We ran r²SCAN+rVV10 on the reaction NH2(surface) + HF(g) → F(surface) + NH3(g) on α-cristobalite SiO2(101), reconstructed and bearing NH2, with 3.7 NH2 nm⁻² replaced by F (lateral cell area of 1.63 nm²) (remark: not checked against measurements; the surface is metastable, as it has a lower form) and found that its cumulative average reaction energy up to this coverage, starting from zero is -0.83 eV and its mean energy of reaction for raising the coverage from 2.5 per nm² to this value is -0.81 eV.